[r²SCAN on HSE06 geometries] wurtzite AlN, germanium-for-aluminum substitution paired with a gallium-for-aluminum substitution, charge 0, spin 1/2, about Cs symmetry, nucleus: N with 3 Al at 1.86 to 1.90 Å and 1 Ge at 1.97 Å, 1.97 Å from the atom with the most spin, mean of 2 alike (remark: this charge is never the stable one): ¹⁴N quadrupole coupling constant e²qQ/h = 1.46 MHz, N↑ − N↓ in the atom's Voronoi cell = 0.148 electrons
[PBEsol on HSE06 geometries] h-BN, oxygen-for-nitrogen substitution paired with a magnesium-for-boron substitution, at the measured lattice, charge +1, spin 1/2, about Cs symmetry, nucleus: N with 3 B at 1.44 to 1.45 Å, 2.43 Å from the atom with the most spin, mean of 2 alike, the lower in isotropic coupling's size of 2 such (remark: the sign means little, as η is near 1): ¹⁴N quadrupole coupling constant e²qQ/h = 0.32 MHz